Simulation summary

Within rVV10, a freestanding sheet of rhombohedral Sn3S4Se2 in R3 (2-layer-thick film) is found to have an average electron effective mass of 0.38 m0.